First-principles data

Calculations on rutile TiO2 with 2 Y for Ti and 1 O vacancy in 24 formula units (lowest arrangement found, stress-free, space group P1, the ideal rutile cell's axes a ≤ b) with PBEsol (remark: the same calculation in PBEsol on the r2SCAN+rVV10 structure missed its lab check; the rutile cell can't hold a distortion that may lower it) yield an ion-clamped dielectric constant in the a direction of 6.32, a clamped-ion permittivity along the b axis of 6.33 and an ε_∞ along c of 7.46.
With PBEsol, we obtain for rutile TiO2 with 2 Y for Ti and 1 O vacancy in 16 formula units (lowest arrangement found, stress-free, space group P1, the ideal rutile cell's axes a ≤ b) (remark: the same calculation in PBEsol on the r2SCAN+rVV10 structure missed its lab check; the rutile cell is partly reconstructed; the rutile cell can't hold a distortion that may lower it) an ion-clamped dielectric constant in the a direction of 6.18, a clamped-ion permittivity along the b axis of 6.11 and an ε_∞ along c of 7.05.
With LDA, we obtain for a rutile-based superlattice of TiO2 and SiO2 layered parallel to the (100) plane (3 and 1 cation planes in turn, stress-free, space group P2/m, the ideal rutile cell's axes) (remark: the same calculation in PBEsol on the r2SCAN+rVV10 structure missed its lab check) an ion-clamped dielectric constant in the a direction of 6.13, a clamped-ion permittivity along the b axis of 6.17 and an ε_∞ along c of 7.77.
With PBEsol, we obtain for Ti-site co-substituted CaTiO3 perovskite (1 Sc + 1 Nb, 8-f.u. cell) (lowest arrangement found, stress-free, space group P1, pseudocubic axes a ≤ b ≤ c) (remark: the same calculation in PBEsol on the r2SCAN+rVV10 structure missed its lab check) an ion-clamped dielectric constant in the a direction of 5.84, a clamped-ion permittivity along the b axis of 5.85 and an ε_∞ along c of 5.77.